First-principles data

1. orthorhombic BaO₅Zr₂ [Pnma, #62], (001) surface: r2SCAN meta-GGA surface energy 0.9 J/m²
2. tetragonal Ge₄Hf₄ScTa [P4/m, #83], (210) surface: DFT (PBEsol) surface energy 2.0 J/m²
3. hexagonal BCSc [P6₃/mmc, #194], (10-12) surface: r2SCAN meta-GGA surface energy 1.9 J/m²
4. monoclinic Cd₂Cu₁₀Hg₃S₂₀Sn₅ [C2, #5], (31-2) surface: r2SCAN meta-GGA surface energy 0.5 J/m²
5. tetragonal O₄ThTi [I4₁/a, #88], (103) surface: r2SCAN+rVV10 surface energy 1.5 J/m²
6. Be8Sn7SiAs16 [I-4], (103) surface: r2SCAN meta-GGA (remark: may be polar) surface energy 0.9 J/m²
7. monoclinic As₁₂Be₈BiP₃Sn₈ [C2, #5], (11-1) surface: r2SCAN meta-GGA (remark: may be polar) surface energy 0.8 J/m²
8. cubic Co₂GeIn [Fm-3m, #225], (331) surface: r2SCAN meta-GGA surface energy 0.8 J/m²
9. Sc6As2S [C2/m], (101) surface: r2SCAN meta-GGA surface energy 1.1 J/m²
10. rhombohedral MoO₆Y₃ [R-3, #148], (12-32) surface: r2SCAN meta-GGA surface energy 1.5 J/m²
11. cubic O₄TiV₂ [Fd-3m, #227], (110) surface: r2SCAN+U surface energy 1.8 J/m²
12. cubic CaGdPt₄ [F-43m, #216], (311) surface: r2SCAN meta-GGA surface energy 1.5 J/m²